{"compound": "Rh(001)/orthorhombic perovskite-type NaTaO₃(010)", "method": "r2SCAN+rVV10", "spacing [Å]": 2.23}
{"compound": "Co(0001) on SiO2(001) (α-cristobalite structure)", "method": "r2SCAN+rVV10", "spacing [Å]": 1.55}
{"compound": "Pt₃Sn(111)/matlockite-type LaOBr(001)", "method": "r2SCAN+rVV10", "spacing [Å]": 3.12}
{"compound": "Tl(0001)/Al-terminated γ-LiAlO2-type LiAlO₂(101)", "method": "r2SCAN+rVV10", "spacing [Å]": 1.85}
{"compound": "Ag(111)/SiO₂(100) (rutile type)", "method": "r2SCAN+rVV10", "spacing [Å]": 2.78}
{"compound": "Cr(110)/X1 oxyorthosilicate-type La₂SiO₅(100)", "method": "r2SCAN+rVV10", "spacing [Å]": 1.71}
{"compound": "Pd(111)/zircon-type ZrSiO₄(100)", "method": "r2SCAN+rVV10", "spacing [Å]": 1.93}
{"compound": "Os(0001)/fluorite-type CaF₂(110)", "method": "r2SCAN+rVV10", "spacing [Å]": 2.22}
{"compound": "In(101)/BaO-terminated cubic perovskite-type BaZrO₃(001)", "method": "r2SCAN+rVV10", "spacing [Å]": 2.85}
{"compound": "CuAu(101)/Al₂O₃(100) (β-gallia type)", "method": "r2SCAN+rVV10", "spacing [Å]": 2.58}
{"compound": "In(101) on TiO2(001) (anatase structure)", "method": "r2SCAN+rVV10", "spacing [Å]": 1.63}
{"compound": "Mo(110)/orthorhombic perovskite-type CaTiO₃(100)", "method": "r2SCAN+rVV10", "spacing [Å]": 1.45}
{"compound": "Cu(111) on Bi2O3(−101) (bismite structure)", "method": "r2SCAN+rVV10", "spacing [Å]": 1.76}
{"compound": "Au(111)/orthorhombic perovskite-type YAlO₃(001)", "method": "r2SCAN+rVV10", "spacing [Å]": 2.24}
{"compound": "TiAl(101)/HfO₂(111) (baddeleyite type)", "method": "r2SCAN+rVV10", "spacing [Å]": 1.41}
{"compound": "Ta(110) on LiF(001) (rock salt structure)", "method": "r2SCAN+rVV10", "spacing [Å]": 2.44}
{"compound": "AgMg(110)/orthorhombic perovskite-type LaScO₃(100)", "method": "r2SCAN+rVV10", "spacing [Å]": 1.94}
{"compound": "Pt(111)/TiO₂(101) (rutile type)", "method": "r2SCAN+rVV10", "spacing [Å]": 1.97}
{"compound": "Nb(110) on BeAl2O4(100) (olivine structure)", "method": "r2SCAN+rVV10", "spacing [Å]": 2.02}
{"compound": "Pd(111)/rock salt-type CaO(001)", "method": "r2SCAN+rVV10", "spacing [Å]": 2.54}
{"compound": "Ni(111) on La2SiO5(−101) (X1 oxyorthosilicate structure)", "method": "r2SCAN+rVV10", "spacing [Å]": 1.65}
{"compound": "Cu(111)/scheelite-type CaMoO₄(001)", "method": "r2SCAN+rVV10", "spacing [Å]": 2.18}
{"compound": "Ru(0001)/A-type sesquioxide-type La₂O₃(0001)", "method": "r2SCAN+rVV10", "spacing [Å]": 1.77}
{"compound": "Pb(111) on ZrO2(101) (tetragonal zirconia structure)", "method": "r2SCAN+rVV10", "spacing [Å]": 2.83}